* BeCd₃O₄ (space group P2₁3), without spin polarization: r²SCAN density 7.17 g/cm³, cohesive energy 3.67 eV/atom
* AuCu₄Sc₃ (space group P4/mmm): r²SCAN shear modulus 39 GPa, Young's modulus 104 GPa
* GaV₅C₂(010) surface (space group Immm): r²SCAN surface energy 2.8 J/m2
* Tl2Pt2O7 (space group Fd-3m): HSE06 computed least direct gap 1.92 eV, computed band gap with spin-orbit coupling 1.69 eV